Simulation summary

We ran DFT (PBEsol) on a substitutional Cu impurity at the Ni site in Ru$_{3}$Ni [P$\bar{6}$m2, #187] (on 1 of 9 sublattice sites) and found that its density of states within about 0.4 eV of the Fermi level is 0.982 states/eV per atom. We ran DFT (PBEsol) on the neutral N vacancy (site 2 of 2) in YHf$_{5}$N$_{6}$ [C2/m, #12] (simulation box of 36 atoms) and found that its density of states within about 0.4 eV of the Fermi level is 0.301 states/eV per atom. We ran DFT (PBEsol) on a substitutional Mn impurity at the Ru site in Ru$_{2}$Ir$_{3}$Zn [P4/mmm, #123] (12.5% Mn doping) and found that its density of states within about 0.4 eV of the Fermi level is 0.809 states/eV per atom, its spin polarisation near the Fermi level is 3.21 %, its net spin moment of the cell is 1.256 μB and its largest spin moment on one atom is 1.961 μB. When the neutral S vacancy (site 2 of 2) in Pt$_{3}$TeS$_{2}$Se$_{3}$ [Cm, #8] (simulation box of 27 atoms) is calculated with HISS, the density of states within about 0.4 eV of the Fermi level is 0.188 states/eV per atom. When a substitutional Sr impurity at the In site in InTe [Fm$\bar{3}$m, #225] (on 1 of 16 sublattice sites) is calculated with DFT-LDA, the density of states within about 0.4 eV of the Fermi level is 0.437 states/eV per atom. We ran DFT (PBEsol) on a substitutional Cd impurity at the Mg site in MgHfBi [I4/mmm, #139] (10% Cd doping) and found that its density of states within about 0.4 eV of the Fermi level is 0.445 states/eV per atom. We ran DFT (PBEsol) on the neutral Ta vacancy (site 3 of 4) in Zr$_{3}$Ta$_{4}$C$_{7}$ [P1, #1] (simulation box of 42 atoms) and found that its density of states within about 0.4 eV of the Fermi level is 0.259 states/eV per atom. We ran HSEsol on Au$_{12}$InSi [R$\bar{3}$, #148] and found that its density of states within about 0.4 eV of the Fermi level is 0.219 states/eV per atom. We ran DFT (PBEsol) on a substitutional Fe atom in hexagonal close-packed Ti (on 1 of 36 sublattice sites) and found that its density of states within about 0.4 eV of the Fermi level is 1.329 states/eV per atom, its spin polarisation near the Fermi level is -0.78 %, its net spin moment of the cell is 3.317 μB and its largest spin moment on one atom is 2.296 μB. When a neutral Mo-on-W antisite (next to 4 Mo and 4 W) in W$_{3}$Mo [P4/mmm, #123] (simulation box of 32 atoms) is calculated with M11-L, the density of states within about 0.4 eV of the Fermi level is 0.373 states/eV per atom. When the neutral Zr vacancy in ZrNi$_{4}$P$_{2}$ [P4$_{2}$/mnm, #136] (simulation box of 28 atoms) is calculated with DFT-LDA, the density of states within about 0.4 eV of the Fermi level is 0.697 states/eV per atom. We ran DFT (PBEsol) on a substitutional Cu impurity at the Ag site (site 2 of 3) in Ni$_{2}$AgIn [P$\bar{6}$m2, #187] (on 1 of 9 sublattice sites) and found that its density of states within about 0.4 eV of the Fermi level is 0.959 states/eV per atom. When La3Co3Ni3As5P [Cmme] (close pair) is calculated with HISS, the density of states within about 0.4 eV of the Fermi level is 0.329 states/eV per atom. We ran r2SCAN+rVV10 on the neutral Cu vacancy (site 1 of 2) in NiCu$_{2}$Al [I$\bar{4}$m2, #119] (simulation box of 32 atoms) and found that its density of states within about 0.4 eV of the Fermi level is 0.394 states/eV per atom. When Pb substituting for Nb in Nb2C [P-3m1] (1 in 18) is calculated with DFT (r2SCAN), the density of states within about 0.4 eV of the Fermi level is 0.384 states/eV per atom. We ran HISS on Nb substituting for Ti in SrTiSn3 [P63/mmc] (1 in 6) and found that its density of states within about 0.4 eV of the Fermi level is 0.364 states/eV per atom.